First-principles data

A neutral Bi vacancy defect (VBi) (5-fold site) in a sheet of Bi₂Te₃ (Bi-rich environment, 30 atoms per supercell) was studied in DFT-HSE06 (remark: doubtful: it includes the strain energy of another functional's geometry), where its formation enthalpy equals 1.98 eV.